Calculated properties

| compound | case | theory | remark | result |
|---|---|---|---|---|
| an O vacancy near the interface of amorphous Al2O3 on bixbyite In2O3(001) | 4.8 Å into the bixbyite In2O3 from interface 2, at a site bonded to 4 In, Fermi level at the VBM of bixbyite In2O3, against O2 molecules | r2SCAN | one site in one model; not checked against measurements | defect formation energy in charge state 0 4.11 eV |
| HCOO on CH$_{2}$CHCHCH$_{2}$/Mo(110) at a precoverage of 1.8 CH$_{2}$CHCHCH$_{2}$/nm² | lateral cell area: 1.12 nm² | rev-vdW-DF2 | this method missed its lab check on clean surfaces; the layer has a lower arrangement that the search missed | formation energy referenced to gas-phase H$_{2}$O, CH$_{4}$ and H$_{2}$ -0.28 eV; weakening of adsorption relative to the clean surface (positive if weaker) -0.13 eV |
| interstitial O near the interface of SiO2 on 4H-SiC(11-20) | 0.4 Å into the amorphous SiO2 from interface 2, bonded to 1 C + 2 Si at charge 0, bonded to 2 Si at charge -2, Fermi level at the VBM of 4H-SiC, against O2 molecules | HSE06 | one site in one model; its rebonding leaves an atom further out short of a bond; not checked against measurements | defect formation energy in charge state -2 4.48 eV |
| C$_{2}$H$_{5}$ on Ru(0001) precovered with 1.3 ethylbenzene molecules per nm² | 1.59 nm² cell, PhEt: ethylbenzene | optB88-vdW//rev-vdW-DF2 | the same calculation in rev-vdW-DF2 missed its lab check on clean surfaces | ΔE$_{form}$ (ref. CH$_{4}$(g) and H$_{2}$(g)) 1.00 eV |
| near-interface oxygen vacancy in a-Al$_{2}$O$_{3}$/a-SiO$_{2}$ | 3.2 Å into a-Al$_{2}$O$_{3}$ from interface 2, 3 Al neighbors, E$_{F}$ = E$_{VBM}$(a-Al$_{2}$O$_{3}$), O$_{2}$ molecule reference | HSE06 | one site in one model; not converged with the cell's size; not checked against measurements | defect formation energy in charge state +1 3.06 eV |
| oxygen interstitial (O_i) in a-In-Ga-Zn-O with In:Ga:Zn = 2:1:1 | site where it relaxes to a peroxide ion in the 0 charge state, one O coordinated to In at 2.12 and 2.22 Å, the other to Zn at 2.01 Å and In at 2.16 Å, Fermi level at the CBM, relative to ½O$_{2}$ | DD-PBE0 | a learned potential made the glass; not checked against measurements, and a related check on crystals missed; a single hole may be bound too weakly; one site in one model | formation energy in charge state -1 0.24 eV |
| SiH$_{3}$SiH$_{2}$/Rh(211) with 1.7 acac nm⁻² preadsorbed | 1.78 nm² cell, acac: acetylacetonate | rev-vdW-DF2 | this method missed its lab check on clean surfaces | ΔE$_{form}$ (ref. SiH$_{4}$(g) and H$_{2}$(g)) -1.64 eV |
| Ni(CH2CHCH2)Cp adsorbed on Al-terminated NiAl(100) | - | r²SCAN+rVV10//rev-vdW-DF2 | the same calculation in rev-vdW-DF2 missed its lab check | formation energy with respect to gas-phase allyl(cyclopentadienyl)nickel -3.88 eV; energy of formation from Ni(s), CH$_{4}$(g) and H$_{2}$(g) 7.02 eV |
| vacant O site near the interface of the ZrO$_{2}$/SiO$_{2}$ stack on the (001) face of Si | 2.7 Å into the amorphous SiO2 from interface 3, the second interface of SiO2 with ZrO2, at a site bonded to 1 Si + 1 Zr, Fermi level at the VBM of Si, against O2 molecules | r2SCAN | one site in one model; not checked against measurements | defect formation energy in charge state +1 6.15 eV; defect formation energy in charge state 0 6.37 eV |
| CH$_{2}$CH$_{2}$OH on Ir(111) with 1.9 preadsorbed MeCp ligands per nm² | lateral cell area: 1.61 nm² | optB88-vdW//rev-vdW-DF2 | the same calculation in rev-vdW-DF2 missed its lab check on clean surfaces | formation energy referenced to gas-phase CH$_{4}$, H$_{2}$O and H$_{2}$ 1.28 eV |
| Ni(tmeda)(CH3)Cl adsorbed on Al-terminated Ni2Al3(10-11) | tmeda: tetramethylethylenediamine | RPBE//rev-vdW-DF2 | the same calculation in rev-vdW-DF2 missed its lab check; a bond is so stretched that an adsorbate may be little more than its pieces | formation energy relative to Ni(s), CH$_{4}$(g), NH$_{3}$(g), HCl(g) and H$_{2}$(g) 5.85 eV |
| a-InGaZnO$_{4}$ (cooled at 3 K/ps) with interstitial O | at a site where it rests at charge 0 as a peroxide ion, with O bonded to Zn at 2.08 Å, Ga at 2.20 Å, Zn at 2.21 Å, and O bonded to Ga at 1.93 Å, In at 2.20 Å, Fermi level at the conduction band minimum, against ½O2 | HSE06 (relaxed in HSE06) | a learned potential made the glass; not checked against measurements, and a related check on crystals missed; one site in one model; includes a lasting rearrangement of the glass | formation energy in charge state -2 -1.44 eV |